DFT results

HfSiC2 in No. 156 by DFT-PBEsol => hole effective mass (harmonic mean over directions) 1.050 m0, shear modulus (VRH average) 43.02 GPa, E_VRH 119.4 GPa, elastic constant C11 301.7 GPa, elastic constant C12 99.75 GPa
Cu2PbGeSe4 in I-4 by DFT (LDA) (remark: doubtful: it includes the strain energy of another functional's geometry) => ΔHf -0.13 eV atom⁻¹
rutile CoF2, under biaxial strain of +1.6% in the (001) plane by DFT-PBEsol => net spin moment 1.00 Bohr magnetons per atom
CuCdSn2O6 in No. 146 by DFT-PBEsol => cell volume per atom 12.1 Å³ per atom
SnWO5 in No. 107 by DFT-PBE => CBM effective mass 0.91 m0
ScGa3O6 in Cm, +3% biaxial strain in the (001) plane, other dimensions held by mBJ => CBM effective mass 0.40 m0
ZnInAlO4 in No. 74 by DFT-r2SCAN (remark: doubtful) => hole effective mass (harmonic mean over directions) 1.551 m0
MgCdZn2O4 in No. 38 by DFT-PBEsol => cell parameter a 3.319 Å, b-axis length 7.854 Å, cell length c 8.264 Å, density ρ 5.110 g/cm3, avg. NN distance rNN 1.989 Å
Mg2ScV in No. 47, ferromagnetic order by PW91 => net spin moment 0.74 Bohr magnetons per atom
Hf3S5Se, sheet, -0.75% biaxial strain in its plane by PET-OMAD-S+D3(BJ) (machine-learned potential) => strain energy 1.137 meV/atom, mean in-plane 2D stress (positive = tensile) -0.664 N/m
TaNb2C3 in I4/mmm, on the lattice of TaNb2N3 by DFT-PBE => avg. NN distance rNN 2.199 Å, average nearest-neighbor distance at the 6-coordinate C site 2.211 Å
zincblende SiGe by DFT-r2SCAN => compression modulus 85 GPa